Simulation summary

Within WC, Cd3STe2 (space group Imm2) (-3% biaxial strain in the (001) plane, other dimensions held) is found to have a hole mass (harmonic mean over directions) of 0.171 m_e, an energy relative to the unstrained cell of 19.86 meV/atom and a mean in-plane stress, positive in tension of -3.752 GPa.
InGa5P2Sb4 (space group P3m1, No. 156) (under biaxial strain of +1.5% in the (0001) plane) was studied in DFT (r2SCAN), where its volume equals 27.5 Å³ per atom.
sulfur (space group C2/c, No. 15) was studied in DFT (r2SCAN), where its electron effective mass equals 0.54 electron masses.
F (space group R-3m) (at 8 GPa) was studied in HSE06+D3 (remark: doubtful: two programs disagree under rVV10), where its volume equals 10.8 Å³ per atom.
Within SevenNet-l3i5 (machine-learned potential), Sc2Ti2PSb (space group I4mm, No. 107) is found to have a lowest optical phonon at the zone centre (negative if imaginary) of 106.0 cm⁻¹.
Within hybrid DFT (HSE06), Mg2MnN3 (space group P-1, No. 2) (ε_[001] = -3%, uniaxial) is found to have a magnetic moment of 0.00 μB per atom.
Within DFT (LDA), α-ThSi2-type lanthanum disilicide is found to have a density of states within about 0.4 eV of the Fermi level of 0.537 states/eV per atom.
Within DFT (LDA), C18H16Cl2N4O2S2 (space group P-1, No. 2) (remark: doubtful) is found to have an electron effective mass of 3.02 electron masses.
B2S2O9 (space group C2, No. 5) (under an applied pressure of 6 GPa) was studied in DD-RSH-CAM, where its calculated smallest direct gap equals 12.83 eV.
Within MACE-MPA-0 (machine-learned potential), Pt3CuSi6 (space group R-3m, No. 166) is found to have a bulk modulus of 129 GPa.
Within PET-OMat-S (machine-learned potential), CuSbSn (space group R-3m, No. 166) (remark: doubtful: it relaxed to a cell whose proportions differ from the given one's by over 8%) is found to have a volume of 23.4 Å³ per atom.
Within WC, Sr2GeO2S2 (space group C2/m, No. 12) (remark: doubtful) is found to have a hole mass (harmonic mean over directions) of 1.145 m_e.